First-principles data

SnSi7C8 (space group Pm)
functional: DFT (PBEsol)
a-axis lattice constant: 5.447 Å
b-axis length: 3.141 Å
lattice parameter c: 10.30 Å

tantalum titanium silicide (TaTi₃Si₄) (space group Fmmm)
functional: PW91
formation enthalpy: -0.44 eV atom⁻¹

cadmium mercury zinc selenide (Cd₅Hg₂ZnSe₈) (space group P1), point defect S_Se (site 8 of 8), 1 in every 16 substituted
functional: HSE06 hybrid DFT
calculated largest spacing between adjacent energy levels near the Fermi level: 1.143 eV
calculated energy gap between occupied and unoccupied states: 1.143 eV

ordered Mg₀.₅Zn₀.₅O (space group Cmmm), (100) face, 7.9-Å-thick slab
functional: DFT (PBE)
mean nearest-neighbour distance: 1.915 Å
slab thickness between the outermost nuclei: 6.879 Å
shortest interatomic contact: 1.904 Å

MgSn3Zn2O6 (space group Pm), neutral Sn vacancy (site 3 of 3), 24-atom cell, from the pure elements
functional: vdW-DF-C09
remark: doubtful: it includes the strain energy of another functional's geometry
E_form: 2.04 eV

scandium silver germanide (ScAgGe) (space group P6̄2m), (101̄0) face, 3.9-Å-thick slab
functional: rev-vdW-DF2
work function φ: 4.23 eV

Ge3H, sheet, with Cl for the outermost H
functional: DFT-LDA
work function φ: 5.99 eV

Sn₂AsBr (space group Pmn2₁)
functional: rev-vdW-DF2
lowest zone-centre optic mode frequency (negative when imaginary): 30.29 cm-1

vanadium niobium oxide (VNbO₄) (space group Imm2), neutral point defect Oᵢ, 24-atom supercell
functional: HSEsol
net spin magnetic moment per cell: 6 Bohr magnetons
highest spin moment of any atom: 1.255 Bohr magnetons

Ru₄Rh₂CoNiAl₈ (space group Cmmm)
functional: DFT (PBEsol)
V/N: 12.8 Å3/atom

lanthanum lutetium tantalum oxide (LaLuTa₂O₈) (space group C2), point defect Hf_Ta (site 1 of 2), 1 in every 4 substituted
functional: DFT (PBE)
net spin magnetic moment per cell: 0.969 Bohr magnetons
highest spin moment of any atom: 0.164 Bohr magnetons

WC-type VC, (112̄0) face, 7.0-Å-thick slab
functional: DFT (PBEsol)
remark: doubtful
mean density of states in a window of roughly ±0.2 eV centred on EF: 0.521 states/eV per atom

CoNi intermetallic (space group R3̄m), (101̄0) face, 5.6-Å-thick slab
functional: WC
work function φ: 4.81 eV

yttrium aluminum gallium oxide (Y₂AlGaO₆) (space group R3̄)
functional: revPBE
remark: doubtful: the cell and its end members may not have kept one structure
alloy formation enthalpy from the R3̄c parent compounds YAlO₃ and YGaO₃: 1.808 meV per atom

TaWMo (space group I4mm), neutral Mo-on-Ta antisite, 27-atom cell
functional: r2SCAN meta-GGA
mean radial displacement of the defect's first coordination shell (positive outward): -0.020 Å
largest atomic shift in the host crystal: 0.021 Å

bismuth indium selenide (BiInSe₃), neutral point defect In_Bi in a sheet, relative to the pure elements, supercell of 35 atoms
functional: MACE-MPA-0 (machine-learned potential)
E_form: -0.30 eV